First-principles data

crystal & space group & case & method & remark & result \\
\hline
cubic francium potassium scandium chloride Fr₂KScCl₆ & Fm3̄m & at the lattice parameters of Fr₂KAlCl₆ & TPSSh & - & calculated smallest direct gap 5.282 eV; median energy of the optical transitions 11.37 eV \\
triclinic C₁₀H₇N₃ & P1̄ & (010) in-plane biaxial strain of -1.2% & HSE06+D3(BJ) & - & calculated smallest direct gap 3.076 eV \\
hexagonal strontium gallium phosphide SrGa₂P₂ & P6₃/mmc & at the lattice parameters of SrAl₂P₂ & PBEsol+D3(BJ) & doubtful: the gap is so narrow that the bands may be crossed or inverted & calculated smallest direct gap 0.639 eV \\
CH5NSe2 & Pc & at 4 GPa & rVV10 & - & calculated smallest direct gap 0.648 eV \\
rhombohedral potassium sodium yttrium chloride KNa₂YCl₆ & R3 & (0001) in-plane biaxial strain of +3% & DFT (LDA) & - & calculated smallest direct gap 5.038 eV \\
rhombohedral ordered Hg₀.₂Zn₀.₈Te & R3m & [0001] axis strained uniaxially by +2% & PBE0 & - & calculated smallest direct gap 1.788 eV \\
trigonal scandium indium lead chloride ScInPbCl₆ & P312 & [0001] axis strained uniaxially by +0.5% & DFT-PBEsol & - & calculated smallest direct gap 2.880 eV \\
In2S2Se & R-3m & on the lattice of Sb2S2Se & HSE06+D3 & - & calculated smallest direct gap 1.558 eV; shear modulus (Hill average) 11.28 GPa; Young's modulus (Hill average) 27.21 GPa; elastic constant C11 97.42 GPa; elastic constant C12 33.02 GPa; elastic constant C13 -0.33 GPa \\
tetragonal Ca₂Ba₂Sb₂Se & I4/mmm & - & MN12-SX & - & calculated smallest direct gap 1.157 eV; hole mass (harmonic mean over directions) 0.577 m_e \\
monoclinic Ge₂SnCl₇F & Cm & - & hybrid DFT (HSE06) & - & calculated smallest direct gap 2.763 eV; hole mass (harmonic mean over directions) 1.010 m_e \\
monoclinic C₆F₄Br₂ & P2₁/c & - & HSE06+D3(BJ) & - & calculated smallest direct gap 4.396 eV; hole mass (harmonic mean over directions) 2.328 m_e \\
LiLuNiPb & F-43m & +1.5% biaxial strain in the (001) plane & MS2 & - & calculated smallest direct gap 0.900 eV \\